According to r2SCAN+U, orthorhombic Ni1 O9 P3 [No. 19] has a n(Ni 3d) per atom summed over filled states of 8.0, a mean energy of the filled nickel 3d states measured from the valence band edge of -3.03 eV, a n(P 3p) per atom summed over filled states of 1.1, a mean energy of the filled phosphorus 3p states measured from the valence band edge of -5.73 eV, a n(O 2p) per atom summed over filled states of 5.0 and a mean energy of the filled oxygen 2p states measured from the valence band edge of -2.99 eV. According to HSE06, triclinic C₄H₆N₄O₈ [No. 2] has a computed energy band gap of 5.18 eV. According to r²SCAN, monoclinic Hf1 Mo2 Ta6 [No. 12] has a hafnium electric field gradient (V_zz) of 10.8 ×10²¹ V/m², an electric field gradient asymmetry η at the hafnium nucleus of 0.58, a magnitude of e²qQ/h at the Hf site of 878 MHz, a highest NQR transition frequency for Hf of 182 MHz, a molybdenum electric field gradient (V_zz) of -3.40 ×10²¹ V/m² and an electric field gradient asymmetry η at the molybdenum nucleus of 0.52. At the r2SCAN shifted to the HSE06 gap level, monoclinic Lu1 O6 Os1 Sr2 [No. 14] shows a long-wavelength index of refraction of 2.17, an electronic dielectric constant of 4.72, an index of refraction at 589 nm of 2.30, a zero-frequency electronic birefringence Δn(0) of 0.042, a 589 nm birefringence of 0.084 and a photon energy hν at the 1 per micron onset of direct absorption of 2.79 eV. At the r²SCAN level, hexagonal Ba1 In9 Ru2 [No. 191] shows a resistivity × MFP, worst axis of 34.8 ×10⁻¹⁶ Ω m². According to r²SCAN, tetragonal Bi1 Li1 O4 Pd2 [No. 129] has a n(O 2p) per atom summed over filled states of 5.0 and a mean energy of the filled oxygen 2p states measured from the valence band edge of -4.13 eV. According to r²SCAN, AgInS2 [R3m] has a density of states effective mass for electrons of 0.13 mₑ, a conduction band effective density of states N_c at 300 K of 1.2e+18 cm⁻³, a spacing of the two lowest CBs of 3.01 eV, an effective mass (holes) of 0.82 mₑ, a m_h* (DOS) of 4.2 mₑ and a N_v at 300 K of 2.2e+20 cm⁻³. According to r²SCAN, NaPbCuS2 [P2/c] has an energy separation ΔE to the next valence band of 0.63 eV. According to r2SCAN+U, FeOF [Pmc21] has a single-crystal elastic constant C11 of 299 GPa, a single-crystal elastic constant C12 of 118 GPa, a single-crystal elastic constant C13 of 111 GPa, a single-crystal elastic constant C22 of 280 GPa, a single-crystal elastic constant C23 of 39.7 GPa and a single-crystal elastic constant C33 of 255 GPa. According to r²SCAN, orthorhombic Ga1 Sn3 Y4 [No. 25] has a mean net atomic charge of Y from Bader analysis of 1.54 e, a mean net atomic charge of Ga from Bader analysis of -1.43 e and a mean net atomic charge of Sn from Bader analysis of -1.58 e. According to r²SCAN, Ta2Co2In [P4/mbm] has an electronic density of states N(E_F) with SO coupling of 0.29 per eV per atom. At the r²SCAN level, BaMnIrP2 [I-4m2] shows a V/N of 20.0 Å³ per atom.